Q: What does hybrid DFT (HSE06) give for the (10-10) surface of D019 Ti3Sn (P63/mmc) (5.1 Å film)?
A: The E_vac − EF is 4.5 eV.

Task: estimate the DFT (r2SCAN) result for the (100) surface of Cu8Al (I4/mmm) (7.6 Å film).
Answer: E_vac − EF 4.5 eV

Task: estimate the DFT (r2SCAN) result for the (11-20) surface of scandium oxide Sc2O (P-3m1) (6.4 Å film).
Answer: E_vac − EF 3.2 eV

Q: What does DFT (PBEsol) give for the (001) surface of PtSbSe (P2_13) (6.3 Å film)?
A: The E_vac − EF is 4.7 eV.

Task: estimate the hybrid DFT (HSE06) result for the (010) surface of HfZr2MoC4 (C2/m) (4.8 Å film).
Answer: E_vac − EF 3.6 eV

Q: What does DFT (r2SCAN) give for the (11-20) surface of hafnium titanium arsenide Hf3TiAs4 (P3m1) (7.4 Å film)?
A: The E_vac − EF is 4.2 eV.

Task: estimate the hybrid DFT (HSE06) result for the (100) surface of V3P (I-4) (11.6 Å film).
Answer: E_vac − EF 3.3 eV

Q: What does r2SCAN+D3(BJ) give for the (001) surface of calcium palladium phosphide CaPd4P2 (P4_2/mnm) (9.2 Å film)?
A: The E_vac − EF is 4.2 eV.

Task: estimate the hybrid DFT (HSE06) result for the (110) surface of hafnium titanium carbide HfTi4C5 (I4/mmm) (8.7 Å film).
Answer: E_vac − EF 4.4 eV

Q: What does hybrid DFT (HSE06) give for a (100)-oriented film of In-Sn-Bi compound InSnBi (about 9 Å thick, with Tl for the outermost In)?
A: The E_vac − EF is 4.0 eV.

Task: estimate the HISS result for the (100) surface of Fe-Co-Pt compound Fe4CoPt3 (I4/mmm) (9.4 Å film) (remark: doubtful: the cells may be in different spin or electronic states, so their differences needn't come from the stated change).
Answer: E_vac − EF 4.4 eV

Q: What does DFT (LDA) give for the (110) surface of CaAuInGa (C2/m) (8.2 Å film)?
A: The E_vac − EF is 3.3 eV.

Task: estimate the mBEEF result for the (110) surface of La-Co-Ag compound La2CoAg (P2_1/m) (10.3 Å film).
Answer: E_vac − EF 2.9 eV

Task: estimate the DFT (LDA) result for the (0001) surface of Mg-Pt-Sn compound Mg2PtSn (P6_3/mmc) (16.9 Å film).
Answer: E_vac − EF 3.0 eV

Q: What does DFT (r2SCAN) give for the (10-10) surface of Ru-Ir-Co compound RuIr2Co2 (P-3m1) (9.2 Å film)?
A: The E_vac − EF is 4.7 eV.

Q: What does EV93 give for the (100) surface of GaInSSe (P2/m) (14.2 Å film)?
A: The E_vac − EF is 4.9 eV.